First-principles data

tetragonal CrMoMn2Rh12 (space group I4/mmm, No. 139)
functional: PBEsol
density of states within about 0.4 eV of the Fermi level: 0.941 states/eV per atom
spin polarisation near the Fermi level: 29.78 %
largest spin moment on one atom: 3.092 μB

W2IrRh3Al2 (space group Fmm2)
functional: optB88-vdW
density of states within about 0.4 eV of the Fermi level: 0.357 states/eV per atom

Ba3Al3CdAu4 (space group Cm)
functional: PBEsol
density of states within about 0.4 eV of the Fermi level: 0.448 states/eV per atom

tetragonal MoPd4Au3 (space group I4/mmm, No. 139)
functional: PBEsol
density of states within about 0.4 eV of the Fermi level: 0.812 states/eV per atom

Co8Fe4AlSi3 (space group Pm-3m)
functional: TASK
density of states within about 0.4 eV of the Fermi level: 0.176 states/eV per atom
spin polarisation near the Fermi level: 68.06 %
largest spin moment on one atom: 3.146 μB

hexagonal Ca5Ir3S12 (space group P-62m, No. 189)
functional: r2SCAN+D3(BJ)-ATM
density of states within about 0.4 eV of the Fermi level: 0.619 states/eV per atom

orthorhombic CoPtNi2Si4 (space group Fmm2, No. 42), I4mm order with 100% unlike pairs
functional: HISS
density of states within about 0.4 eV of the Fermi level: 0.205 states/eV per atom

EuGaPb (space group P63/mmc)
functional: r2SCAN
remark: doubtful
density of states within about 0.4 eV of the Fermi level: 1.342 states/eV per atom

trigonal Co3Pt4Cu5 (space group P3m1, No. 156), +0.75% uniaxial strain along [11-20]
functional: PBEsol
density of states within about 0.4 eV of the Fermi level: 0.755 states/eV per atom
spin polarisation near the Fermi level: -33.15 %
largest spin moment on one atom: 1.836 μB
energy relative to the unstrained cell: 0.636 meV/atom
uniaxial stress, positive in tension: 2.061 GPa

trigonal ordered Ta0.25Nb1.75N (space group P3m1, No. 156)
functional: LDA
density of states within about 0.4 eV of the Fermi level: 0.437 states/eV per atom

triclinic CuS2C2O6Cl6 (space group P-1, No. 2)
functional: rev-vdW-DF2
density of states within about 0.4 eV of the Fermi level: 0.282 states/eV per atom

triclinic Y2Ag2MgGa2 (space group P-1, No. 2), P-1 order
functional: HSE06
density of states within about 0.4 eV of the Fermi level: 0.438 states/eV per atom

orthorhombic MnFe5Pt6 (space group Cmmm, No. 65), on the lattice of MnFe5Ni6
functional: PBEsol
remark: doubtful
density of states within about 0.4 eV of the Fermi level: 1.064 states/eV per atom
spin polarisation near the Fermi level: -4.91 %
shear modulus (Hill average): 247.2 GPa
Young's modulus (Hill average): 623.5 GPa
largest spin moment on one atom: 2.249 μB
Poisson's ratio (Hill average): 0.261

tetragonal La4AsS7 (space group P-4m2, No. 115)
functional: GAM
density of states within about 0.4 eV of the Fermi level: 0.218 states/eV per atom

trigonal ZrMoGaC (space group P3m1, No. 156)
functional: r2SCAN
density of states within about 0.4 eV of the Fermi level: 0.442 states/eV per atom

monoclinic HfTiTa2Si8 (space group P2, No. 3), +2.25% shear strain between [001] and [010]
functional: rev-vdW-DF2
density of states within about 0.4 eV of the Fermi level: 0.282 states/eV per atom
energy relative to the unstrained cell: 2.334 meV/atom
shear stress: 2.204 GPa